First-principles data

r2SCAN predicts that L12 InNi3 has a volume dependence of the magnetic moment, ∂ln m/∂ln V of 1.24 and a bulk modulus −V(∂P/∂V) of 173 GPa.
r2SCAN predicts that B4MnVW2 in Pmm2, #25 has a volume dependence of the magnetic moment, ∂ln m/∂ln V of 1.60 and a bulk modulus −V(∂P/∂V) of 300 GPa.
r2SCAN predicts that GdIn in P4/mmm, #123 has a volume dependence of the magnetic moment, ∂ln m/∂ln V of 0.06 and a bulk modulus −V(∂P/∂V) of 57.1 GPa.
r2SCAN predicts that SmTl in P4/mmm, #123 (remark: 4f moments left out) has a volume dependence of the magnetic moment, ∂ln m/∂ln V of -0.56 and a bulk modulus −V(∂P/∂V) of 57.9 GPa.
r2SCAN predicts that Ag6F12Se in R-3, #148 has a volume dependence of the magnetic moment, ∂ln m/∂ln V of 0.03 and a bulk modulus −V(∂P/∂V) of 61.6 GPa.
r2SCAN predicts that MnRh4In3 in P4/mmm has a volume dependence of the magnetic moment, ∂ln m/∂ln V of 0.22 and a bulk modulus −V(∂P/∂V) of 173 GPa.
r2SCAN gives Mg6YZr in P4/mmm, #123 a volume dependence of the magnetic moment, ∂ln m/∂ln V of 0.33 and a bulk modulus −V(∂P/∂V) of 48.0 GPa.
r2SCAN predicts that CuMnNbS4 in Imma, #74 has a volume dependence of the magnetic moment, ∂ln m/∂ln V of 0.51 and a bulk modulus −V(∂P/∂V) of 80.0 GPa.
r2SCAN+rVV10 predicts that BrEu2P in R-3m, #166 has a volume dependence of the magnetic moment, ∂ln m/∂ln V of 0.01 and a bulk modulus −V(∂P/∂V) of 37.2 GPa.
r2SCAN+rVV10 predicts that Te4VZr in P2/m, #10 has a volume dependence of the magnetic moment, ∂ln m/∂ln V of 0.32 and a bulk modulus −V(∂P/∂V) of 30.8 GPa.
r2SCAN+U gives SrLaTi2O6 in I-42m a volume dependence of the magnetic moment, ∂ln m/∂ln V of 0.48 and a bulk modulus −V(∂P/∂V) of 190 GPa.
r2SCAN gives Ni2Pt3Zn in P4/mmm, #123 a volume dependence of the magnetic moment, ∂ln m/∂ln V of 1.00 and a bulk modulus −V(∂P/∂V) of 217 GPa.
r2SCAN predicts that Fe2IrRh6 in C2/m, #12 has a volume dependence of the magnetic moment, ∂ln m/∂ln V of 1.30 and a bulk modulus −V(∂P/∂V) of 250 GPa.
r2SCAN predicts that ZrVGe in P4/nmm has a volume dependence of the magnetic moment, ∂ln m/∂ln V of 7.27 and a bulk modulus −V(∂P/∂V) of 136 GPa.
r2SCAN predicts that Fe2GaMn in Immm, #71 has a volume dependence of the magnetic moment, ∂ln m/∂ln V of 0.79 and a bulk modulus −V(∂P/∂V) of 118 GPa.
r2SCAN gives BaCa9Sr2 in P4/mmm, #123 a volume dependence of the magnetic moment, ∂ln m/∂ln V of 3.06 and a bulk modulus −V(∂P/∂V) of 15.2 GPa.
r2SCAN gives Cu2InIrO6 in C2/c, #15 a volume dependence of the magnetic moment, ∂ln m/∂ln V of 2.22 and a bulk modulus −V(∂P/∂V) of 145 GPa.
r2SCAN predicts that Ga5HfMn2 in I4/mmm, #139 has a volume dependence of the magnetic moment, ∂ln m/∂ln V of 1.16 and a bulk modulus −V(∂P/∂V) of 98.7 GPa.
r2SCAN predicts that Y2TaNbGe2 in P-4m2 has a volume dependence of the magnetic moment, ∂ln m/∂ln V of -0.18 and a bulk modulus −V(∂P/∂V) of 109 GPa.
r2SCAN predicts that Fe4HfY in F-43m, #216 has a volume dependence of the magnetic moment, ∂ln m/∂ln V of 0.96 and a bulk modulus −V(∂P/∂V) of 126 GPa.
r2SCAN gives BaGdO3 in Imma, #74 a volume dependence of the magnetic moment, ∂ln m/∂ln V of 0.24 and a bulk modulus −V(∂P/∂V) of 103 GPa.
r2SCAN predicts that FeIrNbRh in I-4m2, #119 has a volume dependence of the magnetic moment, ∂ln m/∂ln V of 0.70 and a bulk modulus −V(∂P/∂V) of 243 GPa.
r2SCAN predicts that CoCuNi2 in P4/mmm, #123 has a volume dependence of the magnetic moment, ∂ln m/∂ln V of 0.72 and a bulk modulus −V(∂P/∂V) of 199 GPa.
r2SCAN+U gives Mn3O24P6V in R3, #146 a volume dependence of the magnetic moment, ∂ln m/∂ln V of 0.23 and a bulk modulus −V(∂P/∂V) of 72.1 GPa.
r2SCAN gives AgCLa3 in C2/m, #12 a volume dependence of the magnetic moment, ∂ln m/∂ln V of 2.51 and a bulk modulus −V(∂P/∂V) of 39.6 GPa.
r2SCAN predicts that Y3FeZn in C2/m has a volume dependence of the magnetic moment, ∂ln m/∂ln V of 0.45 and a bulk modulus −V(∂P/∂V) of 51.1 GPa.
r2SCAN gives Au2GdIn in Fm-3m, #225 a volume dependence of the magnetic moment, ∂ln m/∂ln V of 0.04 and a bulk modulus −V(∂P/∂V) of 97.1 GPa.
r2SCAN gives InLaMg2Si in I4mm, #107 a volume dependence of the magnetic moment, ∂ln m/∂ln V of 6.34 and a bulk modulus −V(∂P/∂V) of 58.5 GPa.
r2SCAN predicts that GaRu2Sc in P4/mmm, #123 has a volume dependence of the magnetic moment, ∂ln m/∂ln V of 8.01 and a bulk modulus −V(∂P/∂V) of 183 GPa.
r2SCAN predicts that CaCuF4 in Pnc2, #30 has a volume dependence of the magnetic moment, ∂ln m/∂ln V of 0.01 and a bulk modulus −V(∂P/∂V) of 74.4 GPa.
r2SCAN predicts that Mo2NiP4V in P-3m1, #164 has a volume dependence of the magnetic moment, ∂ln m/∂ln V of 9.84 and a bulk modulus −V(∂P/∂V) of 170 GPa.
r2SCAN gives MgPd9V2 in P4/mmm, #123 a volume dependence of the magnetic moment, ∂ln m/∂ln V of 1.76 and a bulk modulus −V(∂P/∂V) of 167 GPa.